Relaxed structures from a DFT study of interstitial H in amorphous In-Sn oxide (In:Sn = 5:1)

They can include metastable forms and reference structures, such as a clean host or a free molecule. Learned potentials proposed many of the starting structures, and made any amorphous part.

A periodic cell (HIn50O95Sn10, charge +1), relaxed in r2SCAN:
156
Lattice="12.6684 0 0 0 12.6684 0 0 0 12.6684" pbc="T T T"
In 7.695 7.575 0.026
O 6.595 5.67 0.128
Sn 10.138 11.079 0.124
In 7.879 3.968 0.2
O 3.521 6.719 0.189
In 3.097 11.661 0.507
O 3.804 9.561 0.589
O 6.538 12.54 0.615
O 9.152 9.279 0.722
In 4.719 4.996 0.979
In 1.484 5.74 0.969
O 11.984 4.97 1.091
In 7.183 10.587 1.245
O 1.129 1.745 1.326
O 11.607 7.997 1.254
In 5.349 1.352 1.406
O 8.792 6.466 1.475
O 6.346 8.564 1.471
O 10.632 1.223 1.627
O 6.02 3.389 1.568
In 0.575 9.576 1.601
In 12.477 0.116 1.696
O 1.704 7.738 1.686
O 11.484 10.737 1.653
O 8.947 11.622 1.718
O 2.882 4.396 1.765
O 1.578 11.47 1.94
In 10.668 3.284 2.049
In 4.023 7.972 1.951
O 8.538 2.88 2.208
In 10.748 6.366 2.238
O 4.02 12.637 2.224
In 8.81 0.715 2.732
In 1.425 3.285 2.682
O 5.107 6.309 2.703
In 7.194 7.054 2.848
In 10.281 9.318 2.802
O 6.683 1.246 3.236
O 0.846 5.45 3.244
O 6.598 11.04 3.255
Sn 6.933 3.298 3.452
O 10.261 4.811 3.548
In 2.458 0.006 3.631
O 12.166 2.951 3.599
O 8.41 8.681 3.577
O 0.421 9.268 3.67
O 0.287 0.121 3.818
O 7.327 5.267 3.88
In 1.228 7.411 3.886
O 10.907 7.563 3.985
O 3.28 7.99 3.993
O 2.056 2.128 4.236
O 10.676 10.764 4.216
O 5.138 3.627 4.272
In 5.748 12.521 4.511
Sn 7.023 9.675 4.608
In 12.09 4.84 4.691
O 9.189 0.335 4.792
In 4.949 5.768 4.771
O 6.225 7.85 4.836
In 0.063 10.908 4.824
O 8.129 3.063 5.135
H 8.654 7.651 5.114
O 2.218 11.029 5.128
O 3.94 0.515 5.167
In 12.637 1.658 5.274
In 3.679 2.664 5.345
In 8.872 5.022 5.269
In 3.686 9.269 5.548
O 5.397 10.537 5.592
O 0.328 6.706 5.693
O 3.319 4.887 5.892
Sn 9.925 11.327 5.932
O 8.733 7.149 5.957
O 8.095 10.385 6.13
In 10.968 7.539 6.152
O 11.879 12.275 6.247
O 6.752 0.364 6.337
O 0.413 3.736 6.263
O 10.677 5.242 6.3
Sn 8.723 1.553 6.355
O 10.684 2.332 6.45
O 6.136 5.428 6.517
O 11.036 9.667 6.66
O 1.538 1.051 6.817
O 4.398 7.591 6.761
In 1.589 5.54 6.975
In 6.603 7.413 7.036
In 2.756 11.915 6.993
O 4.17 2.571 7.371
O 3.015 9.817 7.433
O 9.428 12.585 7.442
In 6.42 11.131 7.501
Sn 11.473 3.786 7.699
In 4.661 4.687 7.797
O 7.664 2.349 7.875
In 5.791 1.364 7.994
In 12.495 0.335 8.126
O 4.494 12.234 8.097
O 1.812 7.241 8.219
In 2.024 2.529 8.296
O 6.172 9.218 8.297
O 10.905 7.456 8.385
O 0.018 5.252 8.527
Sn 3.578 8.188 8.495
O 12.599 2.348 8.644
O 2.638 4.486 8.587
O 7.62 6.913 8.81
In 11.031 9.636 8.78
O 9.957 4.226 8.916
O 1.557 12.021 8.987
O 9.09 10.22 9.101
O 7.257 12.211 9.2
O 4.4 6.385 9.309
O 5.835 3.835 9.383
Sn 0.1 7.092 9.381
O 11.367 11.786 9.372
Sn 9.285 12.247 9.462
In 9.485 6.163 9.555
O 0.141 9.091 9.637
In 8.234 3.111 9.714
In 7.643 8.908 9.824
O 9.644 1.537 9.924
O 5.326 1.035 10.045
In 3.361 12.604 10.044
O 2.895 2.127 10.157
O 3.515 9.017 10.298
In 2.771 5.324 10.521
In 6.177 5.803 10.482
O 8.138 4.931 10.768
O 11.367 6.312 10.885
In 0.286 11.176 10.88
Sn 4.989 2.735 10.978
O 1.374 6.818 10.962
O 9.025 7.717 11.02
O 6.252 7.832 11.126
In 6.64 12.435 11.242
O 11.041 9.982 11.356
O 12.317 2.432 11.469
O 4.468 4.587 11.52
O 4.488 11.571 11.483
O 9.036 12.283 11.545
O 6.998 2.489 11.562
In 5.098 9.542 11.557
O 7.036 10.302 11.625
In 11.884 4.41 11.697
O 1.881 12.589 11.671
In 10.525 1.462 11.864
O 1.454 4.36 11.919
In 2.386 8.325 11.942
In 1.709 2.107 12.015
In 10.787 8.082 12.05
O 1.173 9.909 12.291
O 11.717 12.403 12.304
O 4.016 1.928 12.559
O 9.956 3.464 12.571

A periodic cell (HIn50O95Sn10, charge +1), relaxed in HSE06:
156
Lattice="12.6684 0 0 0 12.6684 0 0 0 12.6684" pbc="T T T"
In 7.792 7.647 0.054
In 7.886 3.938 0.208
O 6.649 5.648 0.166
Sn 9.998 11.174 0.234
O 3.54 6.725 0.264
O 3.764 9.554 0.537
In 3.064 11.648 0.466
O 6.36 12.434 0.561
O 8.929 9.443 0.849
In 4.761 5.013 1.004
In 1.544 5.732 1.007
O 11.989 5 1.096
O 11.487 8.081 1.097
O 1.09 1.784 1.291
In 7.11 10.611 1.319
In 5.326 1.323 1.405
O 8.766 6.552 1.539
O 6.281 8.559 1.518
O 5.978 3.347 1.594
O 1.611 7.77 1.581
In 0.473 9.607 1.568
O 2.932 4.365 1.75
O 11.392 10.789 1.7
O 8.814 11.816 1.717
In 12.453 0.176 1.771
O 10.665 1.284 1.87
In 4.092 8.014 1.944
O 1.515 11.491 1.88
In 10.697 3.33 2.062
In 10.752 6.436 2.144
O 8.528 2.955 2.195
O 3.958 12.63 2.163
In 1.491 3.269 2.662
In 8.86 0.808 2.844
O 5.097 6.304 2.765
In 10.215 9.333 2.813
In 7.168 7.057 2.875
O 6.698 1.232 3.23
O 0.936 5.496 3.208
O 6.566 11 3.324
Sn 6.929 3.282 3.447
O 10.319 4.87 3.488
O 12.25 3.008 3.59
O 8.389 8.661 3.639
O 0.427 9.306 3.631
In 2.486 12.636 3.625
In 1.25 7.467 3.829
O 0.329 0.139 3.853
O 7.312 5.251 3.9
O 10.944 7.595 3.907
O 3.258 8.139 3.914
O 2.135 2.103 4.182
O 5.176 3.568 4.335
O 10.671 10.735 4.255
In 12.155 4.882 4.626
In 5.816 12.522 4.562
Sn 7.028 9.656 4.679
In 5.014 5.676 4.798
In 0.074 10.917 4.805
O 9.185 0.31 4.853
O 6.228 7.846 4.921
O 3.984 0.487 5.145
O 8.183 3.032 5.096
H 8.649 7.614 5.102
O 2.229 11.035 5.13
In 8.938 4.992 5.187
In 0.054 1.714 5.257
In 3.688 2.62 5.374
O 0.362 6.715 5.633
In 3.714 9.254 5.57
O 5.415 10.524 5.648
O 3.338 4.861 5.896
O 8.78 7.088 5.918
Sn 9.948 11.321 5.963
In 10.976 7.504 6.093
O 0.43 3.744 6.21
O 10.728 5.207 6.218
O 8.119 10.398 6.157
O 11.901 12.213 6.261
O 6.789 0.364 6.361
Sn 8.743 1.548 6.381
O 10.693 2.31 6.407
O 6.115 5.425 6.578
O 1.581 1.113 6.745
O 11.049 9.625 6.664
O 4.362 7.579 6.796
In 1.604 5.526 6.926
In 2.806 11.933 6.96
In 6.578 7.395 7.089
O 4.188 2.558 7.388
O 3.011 9.8 7.441
In 6.434 11.118 7.53
O 9.481 12.582 7.475
Sn 11.46 3.756 7.632
In 4.654 4.665 7.832
O 7.658 2.347 7.867
In 5.803 1.347 7.999
In 12.542 0.296 8.088
O 4.542 12.226 8.073
O 1.716 7.267 8.171
In 2.006 2.528 8.299
O 10.92 7.371 8.298
O 6.244 9.204 8.304
O 0.044 5.153 8.452
Sn 3.504 8.149 8.5
O 12.584 2.308 8.569
O 2.631 4.486 8.586
In 11.031 9.569 8.731
O 9.922 4.228 8.811
O 7.635 6.915 8.844
O 1.667 12.1 8.841
O 9.14 10.21 9.127
O 7.287 12.209 9.187
O 4.394 6.37 9.323
Sn 0.069 6.92 9.35
O 5.838 3.84 9.414
O 11.453 11.741 9.387
Sn 9.304 12.223 9.481
In 9.484 6.142 9.551
In 8.239 3.12 9.684
O 9.648 1.532 9.878
In 7.676 8.901 9.853
O 5.331 1.033 10.048
O 12.416 8.77 10.019
In 3.347 12.618 10.013
O 2.885 2.127 10.15
O 3.484 8.92 10.316
In 2.808 5.29 10.537
In 6.197 5.799 10.528
O 8.162 4.913 10.762
O 11.379 6.183 10.823
O 1.421 6.782 10.904
Sn 5.021 2.727 10.996
O 9.141 7.761 11.039
In 0.111 11.334 11.1
O 6.31 7.803 11.187
In 6.612 12.38 11.208
O 12.34 2.444 11.401
O 4.4 11.526 11.416
O 4.496 4.579 11.547
In 5.071 9.506 11.518
O 10.934 10.19 11.484
O 6.984 10.281 11.522
O 8.978 12.333 11.534
O 7.013 2.498 11.566
O 1.808 12.592 11.636
In 11.937 4.396 11.744
In 10.517 1.535 11.778
In 11.074 8.181 11.756
In 1.718 2.114 12.005
O 1.481 4.36 11.953
In 2.331 8.302 11.987
O 1.074 9.889 12.248
O 11.593 12.543 12.437
O 4.019 1.899 12.531
O 9.979 3.435 12.588

A periodic cell (In50O95Sn10), relaxed in r2SCAN:
155
Lattice="12.6684 0 0 0 12.6684 0 0 0 12.6684" pbc="T T T"
O 6.578 5.645 0.135
In 7.673 7.551 0.06
Sn 10.137 11.063 0.137
In 7.872 3.953 0.234
O 3.492 6.709 0.219
In 3.098 11.669 0.543
O 3.763 9.555 0.632
O 9.15 9.279 0.691
O 6.532 12.492 0.667
In 4.712 4.987 1.012
In 1.47 5.734 1.018
O 11.971 4.974 1.124
O 11.591 7.987 1.288
In 7.215 10.537 1.331
In 5.364 1.333 1.444
O 1.125 1.744 1.366
O 8.761 6.457 1.509
O 6.301 8.551 1.454
O 6.021 3.376 1.598
In 0.58 9.562 1.618
In 12.475 0.107 1.728
O 10.639 1.224 1.662
O 1.69 7.725 1.741
O 11.489 10.727 1.665
O 8.964 11.62 1.74
O 2.873 4.38 1.794
In 3.995 7.961 1.991
O 1.571 11.461 1.966
In 10.658 3.291 2.099
O 8.536 2.861 2.234
In 10.712 6.364 2.277
O 4.009 12.64 2.256
In 1.412 3.288 2.731
O 5.087 6.304 2.723
In 8.816 0.702 2.764
In 10.32 9.327 2.848
In 7.203 7.092 2.916
O 6.692 1.237 3.276
O 0.835 5.44 3.284
O 6.59 11.04 3.316
O 8.355 8.843 3.377
Sn 6.946 3.29 3.486
O 12.154 2.952 3.643
O 10.222 4.816 3.585
O 0.378 9.266 3.684
In 2.46 12.667 3.67
O 0.291 0.122 3.852
O 7.28 5.264 3.889
In 1.192 7.413 3.947
O 10.863 7.572 4.013
O 3.246 7.997 4.032
O 10.69 10.797 4.246
O 2.058 2.121 4.275
O 5.136 3.592 4.291
In 5.761 12.509 4.563
In 12.045 4.853 4.731
Sn 7.091 9.662 4.656
O 9.198 0.351 4.827
In 4.976 5.733 4.786
O 6.201 7.878 4.787
In 0.078 10.903 4.856
O 3.947 0.502 5.204
O 8.133 3.088 5.178
O 2.224 11.018 5.156
In 12.644 1.663 5.313
In 3.683 2.65 5.386
In 8.761 5.103 5.387
In 3.771 9.225 5.582
O 5.44 10.529 5.649
O 0.278 6.696 5.725
O 3.329 4.88 5.918
Sn 9.947 11.345 5.971
O 8.643 7.071 6.125
In 10.739 7.537 6.172
O 8.126 10.406 6.172
O 0.417 3.727 6.287
O 10.661 5.2 6.337
O 11.898 12.264 6.289
O 6.762 0.372 6.381
Sn 8.729 1.569 6.387
O 10.703 2.302 6.501
O 6.151 5.387 6.535
O 10.996 9.661 6.692
O 4.476 7.564 6.806
O 1.552 1.038 6.855
In 1.578 5.542 6.98
In 6.719 7.372 7.045
In 2.769 11.888 7.021
O 4.18 2.564 7.41
O 3.063 9.792 7.449
In 6.441 11.121 7.544
O 9.432 12.597 7.479
Sn 11.475 3.789 7.724
In 4.664 4.691 7.826
O 7.672 2.356 7.916
In 5.803 1.357 8.043
O 4.498 12.226 8.135
In 12.504 0.338 8.164
O 1.833 7.239 8.227
In 2.033 2.528 8.324
O 6.223 9.198 8.31
O 10.878 7.454 8.434
Sn 3.616 8.163 8.523
O 2.635 4.484 8.604
O 0.024 5.253 8.551
O 12.609 2.351 8.679
In 11.016 9.627 8.808
O 7.552 6.845 8.928
O 9.977 4.212 8.974
O 1.561 11.999 9.018
O 9.079 10.22 9.15
O 7.258 12.232 9.233
O 5.83 3.82 9.423
O 4.39 6.362 9.354
Sn 0.099 7.099 9.38
O 11.367 11.785 9.398
Sn 9.286 12.247 9.495
In 9.473 6.151 9.584
O 0.153 9.1 9.622
In 8.249 3.096 9.758
In 7.626 8.9 9.88
O 9.659 1.531 9.966
O 5.318 1.02 10.089
In 3.36 12.594 10.078
O 2.888 2.122 10.194
O 3.542 9.011 10.322
In 2.761 5.311 10.547
In 6.189 5.793 10.504
O 8.153 4.895 10.825
O 11.367 6.312 10.915
In 0.286 11.161 10.896
Sn 4.987 2.723 11.019
O 1.372 6.818 10.958
O 9.01 7.696 11.053
O 6.224 7.822 11.175
In 6.642 12.418 11.29
O 11.052 9.967 11.366
O 12.316 2.431 11.507
O 4.48 11.56 11.526
O 6.995 2.456 11.604
O 4.447 4.566 11.559
In 5.099 9.531 11.639
O 7.033 10.296 11.632
O 9.034 12.281 11.576
In 11.874 4.412 11.729
O 1.873 12.583 11.703
In 10.529 1.458 11.911
In 2.388 8.313 11.946
O 1.442 4.362 11.954
In 1.705 2.107 12.055
In 10.768 8.072 12.082
O 1.156 9.881 12.302
O 11.716 12.393 12.329
O 4.019 1.9 12.598
O 9.955 3.455 12.614

A periodic cell (HIn50O95Sn10, charge -1), relaxed in r2SCAN:
156
Lattice="12.6684 0 0 0 12.6684 0 0 0 12.6684" pbc="T T T"
O 3.519 6.797 0.094
Sn 10.149 11.108 0.086
In 7.826 3.925 0.187
O 6.621 5.645 0.191
In 7.593 7.532 0.34
In 3.075 11.764 0.513
In 1.524 5.795 0.608
O 6.553 12.609 0.603
O 9.137 9.367 0.699
O 3.567 9.632 0.655
O 12.148 4.881 0.841
In 4.688 5.032 1.021
O 11.628 8.138 1.243
O 6.101 8.849 1.171
In 7.205 10.665 1.249
O 1.115 1.791 1.305
In 5.352 1.399 1.412
O 9.132 6.585 1.456
O 10.614 1.271 1.584
O 6 3.414 1.6
In 0.611 9.606 1.581
O 11.498 10.8 1.622
In 12.457 0.166 1.654
O 2.728 4.472 1.669
O 1.648 7.682 1.684
O 8.972 11.683 1.699
O 1.545 11.532 1.937
In 10.61 3.347 1.968
In 3.966 8.01 1.953
In 11.268 6.33 2.129
O 4.002 0.037 2.224
O 8.522 2.899 2.206
In 1.245 3.421 2.608
In 8.814 0.743 2.744
O 4.889 6.32 2.666
In 10.272 9.362 2.722
O 0.477 5.569 3.226
O 6.705 1.286 3.257
O 10.229 4.952 3.346
O 8.278 8.783 3.281
O 6.595 11.1 3.251
Sn 6.99 3.345 3.494
In 2.424 0.111 3.62
O 12.04 2.999 3.607
In 8.682 6.708 3.593
O 0.283 9.24 3.63
O 0.24 0.207 3.796
In 1.202 7.424 3.912
O 7.271 5.291 4.02
O 10.664 7.547 3.951
O 3.174 8.123 3.987
O 1.995 2.273 4.165
O 10.662 10.748 4.196
O 5.184 3.662 4.29
Sn 7.012 9.644 4.518
In 5.719 12.556 4.506
In 5.128 5.832 4.656
In 0.064 10.954 4.737
O 9.223 0.345 4.789
In 11.837 4.843 4.772
O 5.988 8.014 4.987
O 3.92 0.635 5.106
O 2.166 11.126 5.075
O 8.125 3.061 5.213
In 12.646 1.733 5.262
In 3.635 2.781 5.279
In 3.895 9.144 5.587
O 5.402 10.625 5.577
O 0.2 6.746 5.709
O 3.339 4.996 5.835
O 8.576 7.045 5.891
Sn 9.916 11.279 5.921
O 8.068 10.363 6.058
In 8.274 4.914 6.246
In 10.7 7.495 6.199
O 11.854 12.208 6.245
O 6.74 0.388 6.331
O 0.357 3.778 6.259
Sn 8.717 1.508 6.371
O 10.546 5.167 6.42
O 6.165 5.483 6.547
O 10.686 2.283 6.614
O 10.881 9.601 6.695
O 1.505 1.067 6.77
In 1.56 5.622 6.937
O 4.396 7.504 6.913
In 2.718 11.889 6.95
In 6.646 7.548 7.057
O 4.158 2.627 7.305
O 3.044 9.803 7.37
O 9.375 12.524 7.425
In 6.442 11.151 7.472
Sn 11.495 3.811 7.795
In 4.615 4.778 7.758
O 7.649 2.317 7.894
In 5.742 1.389 7.975
H 8.466 4.727 8.016
In 12.46 0.364 8.087
O 4.437 12.27 8.065
In 2.068 2.531 8.248
O 1.837 7.254 8.314
O 6.141 9.277 8.32
O 10.82 7.445 8.439
O 2.621 4.515 8.506
O 0.05 5.32 8.525
Sn 3.592 8.252 8.565
O 12.666 2.362 8.668
In 10.949 9.625 8.813
O 7.577 7.004 8.869
O 1.53 12.025 8.95
O 9.013 10.221 9.128
O 7.224 12.262 9.171
O 5.746 3.856 9.349
O 11.329 11.804 9.338
O 4.386 6.411 9.37
Sn 0.067 7.14 9.42
O 10.379 4.205 9.466
O 0.139 9.147 9.545
Sn 9.24 12.244 9.454
In 9.426 6.174 9.616
In 8.254 3.128 9.695
O 9.627 1.536 9.874
O 5.288 1.041 10.028
In 7.569 8.93 9.956
In 3.353 12.573 10.031
O 2.903 2.117 10.116
O 3.59 9.126 10.337
In 2.797 5.374 10.428
In 6.154 5.845 10.536
O 8.072 4.906 10.74
In 0.247 11.197 10.817
Sn 4.941 2.755 10.949
O 11.368 6.432 10.921
O 1.36 6.846 11.026
O 8.878 7.638 11.154
O 6.213 7.825 11.236
In 6.58 12.459 11.221
O 10.971 9.954 11.3
In 11.768 4.364 11.395
O 12.276 2.389 11.475
O 6.962 2.483 11.524
O 7.024 10.385 11.545
O 4.473 11.575 11.535
O 9.033 12.329 11.539
O 1.456 4.311 11.65
O 4.467 4.606 11.556
O 1.858 12.613 11.638
In 10.475 1.46 11.844
In 5.132 9.516 11.837
In 2.37 8.433 11.883
In 1.674 2.136 11.966
In 10.616 8.087 12.125
O 1.053 9.924 12.237
O 11.708 12.412 12.252
O 4.001 1.932 12.548
O 9.896 3.468 12.536

A periodic cell (HIn50O95Sn10, charge -1), relaxed in HSE06:
156
Lattice="12.6684 0 0 0 12.6684 0 0 0 12.6684" pbc="T T T"
O 3.496 6.785 0.117
Sn 10.143 11.14 0.122
In 7.821 3.906 0.184
O 6.642 5.626 0.222
In 7.59 7.52 0.338
In 3.039 11.721 0.48
In 1.531 5.795 0.628
O 3.586 9.604 0.645
O 6.492 12.566 0.551
O 9.136 9.412 0.719
O 12.146 4.914 0.834
In 4.7 5.027 1.032
O 6.133 8.855 1.145
O 11.611 8.161 1.248
In 7.202 10.674 1.25
O 1.093 1.821 1.283
In 5.343 1.375 1.388
O 9.14 6.631 1.469
O 10.633 1.293 1.64
O 5.989 3.386 1.607
In 0.583 9.623 1.575
O 11.484 10.828 1.648
In 12.463 0.192 1.67
O 2.734 4.484 1.685
O 1.63 7.705 1.67
O 8.937 11.743 1.687
O 1.526 11.538 1.933
In 10.614 3.36 1.975
In 3.913 7.996 1.964
O 3.951 0.043 2.143
In 11.274 6.351 2.125
O 8.527 2.909 2.215
In 1.266 3.421 2.599
O 4.86 6.326 2.678
In 10.268 9.365 2.739
In 8.852 0.763 2.784
O 6.723 1.27 3.238
O 0.473 5.619 3.21
O 10.249 4.962 3.327
O 8.289 8.776 3.314
O 6.575 11.072 3.253
Sn 6.994 3.326 3.488
In 2.456 0.104 3.611
O 12.078 3.039 3.602
In 8.693 6.703 3.59
O 0.287 9.27 3.627
O 0.265 0.246 3.804
In 1.186 7.46 3.925
O 7.29 5.277 4.002
O 10.663 7.546 3.96
O 3.151 8.167 3.996
O 2.025 2.297 4.158
O 10.662 10.755 4.205
O 5.202 3.67 4.285
Sn 7.019 9.64 4.527
In 5.773 12.55 4.52
In 5.162 5.811 4.648
In 0.065 10.994 4.712
O 9.218 0.351 4.821
In 11.849 4.874 4.757
O 3.981 0.676 5.007
O 5.989 8.021 5.005
O 2.147 11.189 5.093
In 0.079 1.793 5.242
O 8.096 3.042 5.228
In 3.669 2.78 5.268
In 3.959 9.099 5.607
O 5.417 10.619 5.586
O 0.208 6.737 5.702
O 3.349 4.997 5.847
O 8.568 7.023 5.89
Sn 9.926 11.281 5.929
O 8.078 10.392 6.032
O 0.34 3.786 6.245
In 8.271 4.9 6.235
In 10.679 7.476 6.208
O 11.854 12.154 6.271
O 6.741 0.382 6.35
Sn 8.722 1.511 6.403
O 10.554 5.169 6.399
O 6.161 5.48 6.543
O 10.65 2.3 6.645
O 10.834 9.572 6.695
O 1.514 1.078 6.761
In 1.548 5.602 6.931
O 4.429 7.504 6.959
In 2.68 11.838 6.992
In 6.664 7.53 7.072
O 4.158 2.626 7.292
O 3.05 9.762 7.356
O 9.379 12.513 7.443
In 6.471 11.152 7.464
In 4.6 4.778 7.75
Sn 11.476 3.813 7.788
O 7.63 2.287 7.921
In 5.719 1.381 7.968
H 8.468 4.683 7.99
In 12.455 0.362 8.071
O 4.413 12.276 8.055
In 2.063 2.524 8.245
O 1.793 7.253 8.273
O 6.244 9.282 8.285
O 10.817 7.432 8.444
O 2.605 4.504 8.504
O 0.035 5.312 8.513
O 12.659 2.356 8.629
Sn 3.534 8.209 8.568
In 10.967 9.622 8.783
O 7.592 6.984 8.878
O 1.538 12.032 8.92
O 9.061 10.211 9.189
O 7.237 12.235 9.179
O 5.711 3.868 9.348
O 11.349 11.807 9.349
O 4.356 6.386 9.37
Sn 0.051 7.12 9.417
O 10.371 4.217 9.458
Sn 9.248 12.232 9.475
In 9.427 6.174 9.636
O 0.107 9.117 9.573
In 8.262 3.122 9.694
O 9.617 1.527 9.887
O 5.284 1.044 10.02
In 7.581 8.918 9.952
In 3.335 12.589 10.023
O 2.89 2.112 10.106
O 3.594 9.06 10.336
In 2.8 5.343 10.437
In 6.147 5.829 10.522
O 8.062 4.899 10.727
Sn 4.956 2.759 10.947
O 11.369 6.441 10.934
In 0.207 11.205 10.86
O 1.379 6.84 10.988
O 8.886 7.643 11.172
O 6.221 7.792 11.227
In 6.524 12.399 11.184
In 11.765 4.384 11.415
O 11.008 9.989 11.372
O 12.27 2.42 11.455
O 6.959 2.509 11.511
O 6.997 10.357 11.505
O 4.425 11.534 11.491
O 9.051 12.325 11.543
O 4.483 4.608 11.565
O 1.836 12.621 11.622
O 1.466 4.316 11.673
In 10.486 1.474 11.83
In 5.134 9.476 11.832
In 2.359 8.417 11.885
In 1.664 2.139 11.953
In 10.608 8.121 12.132
O 1.102 9.955 12.246
O 11.699 12.448 12.288
O 4.012 1.947 12.523
O 9.892 3.458 12.551

A periodic cell (In50O95Sn10), relaxed in r2SCAN:
155
Lattice="12.6684 0 0 0 12.6684 0 0 0 12.6684" pbc="T T T"
O 3.503 6.754 0.111
Sn 10.145 11.089 0.094
In 7.853 3.908 0.189
O 6.635 5.622 0.243
In 7.588 7.514 0.338
In 3.061 11.706 0.52
O 6.557 12.575 0.612
In 1.591 5.785 0.735
O 9.147 9.337 0.709
O 3.571 9.586 0.657
O 12.222 4.843 0.971
In 4.705 5.011 1.054
O 11.674 8.102 1.242
O 6.103 8.827 1.168
O 1.083 1.773 1.319
In 7.194 10.638 1.272
In 5.335 1.349 1.418
O 9.173 6.585 1.418
O 10.598 1.248 1.604
O 5.966 3.368 1.606
In 0.618 9.579 1.616
O 11.499 10.772 1.629
In 12.444 0.135 1.684
O 8.971 11.638 1.722
O 2.772 4.447 1.785
O 1.686 7.675 1.757
In 10.595 3.321 2.01
In 3.969 7.996 1.986
O 1.538 11.505 1.96
O 8.498 2.897 2.17
In 11.301 6.333 2.183
O 3.985 12.665 2.224
In 1.236 3.39 2.635
In 8.799 0.713 2.744
O 4.922 6.319 2.685
In 10.255 9.374 2.733
O 6.7 1.259 3.257
O 0.489 5.576 3.292
O 8.251 8.78 3.276
O 6.579 11.075 3.274
O 10.207 4.951 3.353
Sn 6.958 3.319 3.461
In 8.668 6.716 3.524
In 2.426 0.087 3.639
O 12.029 2.989 3.623
O 0.289 9.212 3.668
O 0.236 0.183 3.813
O 7.284 5.281 4.008
In 1.211 7.413 3.995
O 10.63 7.551 3.954
O 3.2 8.053 4.056
O 1.982 2.249 4.198
O 10.672 10.727 4.22
O 5.192 3.667 4.327
In 5.733 12.539 4.534
Sn 7.013 9.631 4.552
In 5.106 5.828 4.686
O 9.202 0.306 4.789
In 11.803 4.828 4.784
In 0.073 10.931 4.764
O 5.982 7.995 5.021
O 3.934 0.626 5.111
O 8.147 3.021 5.14
O 2.173 11.112 5.1
In 12.62 1.7 5.276
In 3.634 2.761 5.295
In 3.945 9.095 5.63
O 5.417 10.613 5.618
O 0.123 6.708 5.763
O 3.347 4.987 5.879
O 8.554 7.045 5.915
Sn 9.922 11.268 5.941
In 8.267 4.907 6.041
O 8.079 10.359 6.076
In 10.673 7.495 6.216
O 0.315 3.785 6.265
O 11.858 12.176 6.265
O 6.758 0.401 6.359
Sn 8.718 1.495 6.356
O 10.413 5.114 6.388
O 10.697 2.245 6.516
O 6.245 5.408 6.592
O 10.875 9.583 6.723
O 1.505 1.054 6.788
In 1.51 5.554 6.968
O 4.435 7.436 6.966
In 2.74 11.859 6.967
In 6.67 7.508 7.091
O 4.149 2.619 7.325
O 3.067 9.75 7.394
O 9.39 12.535 7.441
In 6.462 11.147 7.504
O 7.658 2.481 7.801
Sn 11.423 3.753 7.756
In 4.605 4.758 7.781
In 5.758 1.412 7.981
In 12.483 0.316 8.099
O 4.465 12.251 8.069
In 2.035 2.505 8.278
O 1.789 7.203 8.297
O 6.224 9.249 8.322
O 2.588 4.487 8.545
O 10.809 7.421 8.471
O 12.605 2.33 8.648
O 12.628 5.238 8.578
Sn 3.547 8.179 8.584
In 10.958 9.599 8.842
O 7.572 6.864 8.884
O 1.558 11.988 8.946
O 9.935 4.205 9.014
O 9.021 10.214 9.146
O 7.25 12.309 9.172
O 5.758 3.813 9.367
O 4.363 6.357 9.403
Sn 0.038 7.082 9.43
O 11.348 11.776 9.364
Sn 9.264 12.233 9.471
O 0.137 9.089 9.587
In 8.188 3.064 9.728
In 9.432 6.146 9.681
O 9.631 1.531 9.892
O 5.29 1.023 10.03
In 7.586 8.901 9.963
In 3.364 12.544 10.035
O 2.893 2.092 10.134
O 3.582 9.066 10.348
In 2.795 5.331 10.486
In 6.158 5.808 10.552
O 8.067 4.858 10.8
O 11.326 6.306 10.948
In 0.245 11.163 10.853
Sn 4.936 2.721 10.974
O 1.331 6.797 11.029
O 8.888 7.634 11.155
O 6.223 7.791 11.233
In 6.589 12.432 11.228
O 10.981 9.922 11.326
O 12.304 2.388 11.43
O 7.024 10.357 11.535
O 4.473 11.544 11.54
O 6.959 2.437 11.556
In 11.915 4.37 11.588
O 4.49 4.574 11.585
O 9.038 12.315 11.552
O 1.856 12.573 11.642
O 1.507 4.285 11.775
In 5.132 9.485 11.833
In 10.501 1.46 11.851
In 2.351 8.389 11.889
In 1.699 2.08 11.997
In 10.61 8.054 12.165
O 1.074 9.905 12.27
O 11.707 12.404 12.271
O 3.983 1.893 12.557
O 9.96 3.474 12.553
